First-principles data

| Formula | System | Functional | Remark | ¹⁷O quadrupolar coupling constant C_Q [MHz] | EFG tensor asymmetry |
|---|---|---|---|---|---|
| amorphous InGaZnO₄ with a low mass density of 5.53 g cm⁻³ | O atom (bonded to 1 In and 3 Zn; 3.15 Å from the defect) at interstitial H (charge -1; as a hydroxyl; nearest metals In at 2.5 Å, Ga at 2.5 Å, Ga at 2.6 Å, Zn at 2.6 Å and In at 3.1 Å) | r²SCAN | such values missed their lab check; a learned potential made the glass; metals trap two of the electrons, and in HSE06 such forms are almost never as stable as charge +1; includes a lasting rearrangement of the glass | 2.32 | 0.63 |